Computed values

[r2SCAN+rVV10 shifted to the HSE06 gap] monoclinic TmTb2K3Se6 (C2/m, no. 12): refractive index at 589 nm (perpendicular to the ab plane) = 2.30, refractive index at 589 nm (along a) = 2.48, refractive index at 589 nm (along b) = 2.48
[DFT-r2SCAN] rhombohedral Mg2La3Sb3O14 (R-3m, no. 166): electron density of states mass = 0.43 m_e, effective density of conduction states at 300 K = 7.1e+18 per cm³, distance to the next conduction band = 1.47 eV, hole mass = 3.6 m_e, hole density of states mass = 9.2 m_e, effective density of valence states at 300 K = 7e+20 per cm³
[DFT-r2SCAN] KAm(NH2)4 (C2/c): electrons per atom (filled shells, N 2p) = 4.3, band centre from the valence band top (filled shells, N 2p) = -4.46 eV, electrons per atom (filled shells, H 1s) = 0.4, band centre from the valence band top (filled shells, H 1s) = -7.29 eV
[r2SCAN+rVV10] NbIBrCl2 (Immm): calculated least direct gap with spin-orbit coupling = 1.16 eV